DFT results

Calculations on AlGe2Ni2Ta (I4mm) with HSE06 yield a DOS within ~0.4 eV of EF of 0.281 states/eV per atom. Calculations on Ag substituting for Au (5-fold site) in Ba2Au3Zn4Ge (P-4m2) (16.7% Ag) with LAK yield a DOS within ~0.4 eV of EF of 0.410 states/eV per atom. With HSE06, we obtain for a neutral Pt-site vacancy (site 3 of 6) in GeIr2Pt6Si7 (Pm) (periodic cell with 32 atoms) a DOS within ~0.4 eV of EF of 0.146 states/eV per atom. With HISS, we obtain for Ti-site Mo (14-fold site) in CSiTi3 (Cmcm) (1 in every 18 substituted) a DOS within ~0.4 eV of EF of 0.386 states/eV per atom. Calculations on Pd substituting for Pt (site 3 of 3) in Co3Pt5 (P4/mmm) (10% Pd) with PBEsol yield a DOS within ~0.4 eV of EF of 1.078 states/eV per atom, a degree of spin polarisation around EF of -46.02 %, a net spin magnetisation per cell of 15.02 μ_B and a maximum local spin moment of 1.998 μ_B. Calculations on a neutral N interstitial defect in Ag2Cu7 (C2/m) (periodic cell with 27 atoms) with r²SCAN yield a DOS within ~0.4 eV of EF of 0.277 states/eV per atom. With PBEsol, we obtain for AuBiInPd5 (Immm) (remark: doubtful) a DOS within ~0.4 eV of EF of 0.416 states/eV per atom. With PBEsol, we obtain for a neutral Zr-site vacancy (site 3 of 3) in TiZn6Zr5 (Cmmm) (periodic cell with 36 atoms) a DOS within ~0.4 eV of EF of 0.762 states/eV per atom.